First-principles data

* amorphous oxide with a metal composition of In:Ga:Zn = 1:4:1, O atom (of a hydroxyl; neighbours Ga at 2.08 Å (which has 5 O), Ga at 2.12 Å (5 O), In at 2.28 Å (3 O); H at 0.974 Å; 0.97 Å from the defect) at interstitial H (charge -1; as a hydroxyl; nearest metals Ga at 2.4 Å, Ga at 2.5 Å, In at 2.5 Å, Ga at 3.3 Å and Ga at 3.5 Å): HSE06 ΔSCF on r2SCAN geometries (remark: a learned potential made the glass; the structure isn't a minimum in HSE06; metals trap two of the electrons, and in HSE06 such forms are almost never as stable as charge +1; includes a lasting rearrangement of the glass; without the cell's charged background, about 0.2 eV higher per unit of positive charge) core-level O 1s binding-energy shift (relative to its element's mean in the defect-free film) 1.33 eV
* amorphous InGaZnO4 capped with amorphous Al2O3, O atom (bonded to 1 H at 0.96 Å, 1 Ga at 2.17 Å, 1 Zn at 2.19 Å and 1 In at 2.28 Å; bonded to the added H; 1.0 Å into the amorphous InGaZnO4 from the interface) at an O vacancy with added H and F (charge +2; 0.1 Å into the amorphous Al2O3 from the interface) in a stack: HSE06 ΔSCF (remark: atoms' shifts narrowly missed their lab check; one small model of the interface; includes a wider rearrangement of the stack) core-level O 1s binding-energy shift (relative to the mean line inside the amorphous InGaZnO4 without the defect) 2.05 eV